Simulation summary

crystal, system, theory, remark, lower limit of log10 of the uptake-rate selectivity for bare Si over dried SiO₂ at 500 °C, lower limit of log10 of the uptake-rate selectivity for bare Si over dried SiO₂ at 600 °C, upper bound on the difference in log10 uptake rate at 500 °C (bare Si minus dried SiO₂), upper bound on the difference in log10 uptake rate at 600 °C (bare Si minus dried SiO₂)
"bare Si(100), with buckled dimers (p(2×2)) versus dried amorphous SiO2, with strained, exposed Si and 1.4 free OH per nm²", "initial uptake of methylsilane with no inhibitor, precursor at 10 Pa", transition-state theory on r²SCAN+rVV10 (no better than guessing on published processes), "this method missed its lab check on sticking probabilities; first steps on ideal surfaces, not a film's selectivity; one patch of a glass that a learned potential made; the limits are for a further step that takes 1 s or no time; the slab has a lower form; this approach missed its lab check on selectivity; uptake on bare Si may be too low", 2.1, 1.0, 4.5, 5.7